{"compound": "GaAlP2", "space_group": "Cm", "system": "Cm order with 56% unlike pairs", "method": "r2SCAN", "formation energy [eV per atom]": -0.6}
{"compound": "Ni₆AuCu₂Sn₃", "space_group": "Immm, no. 71", "method": "PBEsol", "cell volume per atom [A^3/atom]": 13}
{"compound": "ordered Cd₀.₅Hg₀.₅S₀.₅Se₀.₅", "space_group": "P3m1, no. 156", "system": "+2% biaxial strain in the (0001) plane", "method": "MACE-MPA-0 (machine-learned potential)", "E_strained − E_unstrained [meV atom⁻¹]": 5.078, "half-trace of the in-plane stress tensor (compression negative) [GPa]": 1.397}
{"compound": "Zr₃N₂O₃", "space_group": "Cmcm, no. 63", "system": "+1.2% biaxial strain in the (001) plane", "method": "PBE", "theoretical bandgap energy [eV]": 2.8}
{"compound": "Fe₃TlTe₃", "space_group": "P6₃/m, no. 176", "system": "-1% uniaxial strain along [0001]", "method": "PET-OMat-S (machine-learned potential)", "E_strained − E_unstrained [meV atom⁻¹]": 0.374, "longitudinal stress in uniaxial tension (+) or compression (−) [GPa]": -0.488}
{"compound": "Cd₂HgS₃", "space_group": "P3m1, no. 156", "method": "PET-OMAD-S (machine-learned potential)", "softest optical mode frequency at q = 0 (negative if unstable) [cm⁻¹]": 26.71}
{"compound": "IrCo₃", "space_group": "Cmmm, no. 65", "system": "+3% biaxial strain in the (001) plane", "method": "LDA", "theoretical bandgap energy [eV]": 0.0}
{"compound": "GeC (germanium carbide)", "space_group": "P6₃/mmc, no. 194", "method": "PET-OMat-S+D3(BJ) (machine-learned potential)", "cell volume per atom [A^3/atom]": 18}
{"compound": "SiSn", "space_group": "Fm-3m", "method": "revTPSS", "remark": "doubtful: it includes the strain energy of another functional's geometry", "relative total energy (P3̄m1 phase taken as zero) [meV atom⁻¹]": 11.72}
{"compound": "NaScZr₂O₆", "space_group": "P4/mmm, no. 123", "method": "PBE", "remark": "doubtful: it includes the strain energy of another functional's geometry", "formation energy [eV per atom]": -2.9}
{"compound": "MgPb₃V₂O₉", "space_group": "Cm, no. 8", "method": "PBE+U", "formation energy [eV per atom]": -2.2}
{"compound": "LiMg₇", "space_group": "P6̄m2, no. 187", "method": "r2SCAN", "cell volume per atom [A^3/atom]": 22}
{"compound": "LaHg₂", "space_group": "P6/mmm, no. 191", "system": "on the lattice of LaGa2", "method": "PBEsol", "remark": "doubtful; without LO-TO splitting", "ω_max(Γ) [cm⁻¹]": 252}
{"compound": "PtTe2", "system": "sheet", "method": "PBE", "softest optical mode frequency at q = 0 (negative if unstable) [cm⁻¹]": 125.5}
{"compound": "ordered VGe₀.₂₅Sn₀.₇₅", "space_group": "P2/m, no. 10", "method": "PBEsol", "remark": "doubtful", "spin polarization P close to the Fermi level [%]": -0.07, "maximum local spin moment [μ_B]": 0.179}
{"compound": "Rh2O3", "space_group": "R-3c", "system": "+3% biaxial strain in the (0001) plane, other dimensions held", "method": "PET-OMat-S (machine-learned potential)", "E_strained − E_unstrained [meV atom⁻¹]": 28.43, "half-trace of the in-plane stress tensor (compression negative) [GPa]": 13.04}
{"compound": "Sr2NbPbO6", "space_group": "P4/mmm", "method": "LAK", "remark": "doubtful: it includes the strain energy of another functional's geometry", "formation energy [eV per atom]": -2.5}
{"compound": "MgCuO₂", "space_group": "P6̄m2, no. 187", "method": "PBE+D3(BJ)", "theoretical bandgap energy [eV]": 0.0}
{"compound": "BaSrZrSnO₆", "space_group": "F4̄3m, no. 216", "method": "PBE", "remark": "doubtful", "hole conductivity effective mass (directional harmonic mean) [mₑ]": 1.253}
{"compound": "MoSSe", "space_group": "P6̄m2, no. 187", "system": "at 3 GPa", "method": "GFN1-xTB (tight binding)", "remark": "doubtful: it relaxed to a cell whose proportions differ from the given one's by over 8%", "softest optical mode frequency at q = 0 (negative if unstable) [cm⁻¹]": 28.35}
{"compound": "CdZn₅S₆", "space_group": "P3m1, no. 156", "system": "at 0.5 GPa", "method": "PBEsol", "hole conductivity effective mass (directional harmonic mean) [mₑ]": 0.542}
{"compound": "BaSrO2", "space_group": "R-3m", "system": "-1.5% biaxial strain in the (0001) plane", "method": "WC", "hole conductivity effective mass (directional harmonic mean) [mₑ]": 1.097, "E_strained − E_unstrained [meV atom⁻¹]": 4.373, "half-trace of the in-plane stress tensor (compression negative) [GPa]": -2.566}
{"compound": "BiSb₃SeTe₅", "space_group": "Cm, no. 8", "system": "+2.4% biaxial strain in the (100) plane", "method": "PBE+D3(BJ)", "maximum first-shell bond length around antimony [Å]": 3.226, "(100) out-of-plane strain [%]": -2.642}
{"compound": "SiSSe", "space_group": "P3m1", "method": "PBE+D3(BJ)", "theoretical bandgap energy [eV]": 0.6}